DFT results

When SiH3Cl adsorbed on Si-terminated ZrSi2(021) (axes c < a < b) is calculated with rev-vdW-DF2, the d_min(Si–Zr), adsorbate Si to surface Zr is 3.28 Å, the d_min(H–Zr), adsorbate H to surface Zr is 2.08 Å, the maximum Si–H bond distance in the adsorbate is 1.53 Å and the intramolecular Si–Cl bond length of the adsorbed species is 2.09 Å.